DFT results

## amorphous form of InGaZnO₄, In atom (neighbours O at 2.07, 2.07, 2.08, 2.17 and 2.38 Å; nearest metal In at 3.20 Å; 3.88 Å from the defect) at interstitial H (charge 0; as H on metal; nearest metals Zn at 1.7 Å, Zn at 2.0 Å, Ga at 2.7 Å, Zn at 2.9 Å and In at 3.2 Å)
HSE06 on r2SCAN geometries results
remark: a learned potential made the glass; this method's Ga and In couplings were 30 to 70% too small in two measured radicals; the isotropic part lacks core polarization; this form is never the stable one in HSE06
a_iso(¹¹⁵In): -28.9 MHz
principal value of A(¹¹⁵In) with the smallest magnitude: -28.0 MHz
¹¹⁵In hyperfine coupling tensor principal component (intermediate in magnitude): -29.0 MHz
largest-magnitude principal value of the ¹¹⁵In hyperfine tensor: -29.7 MHz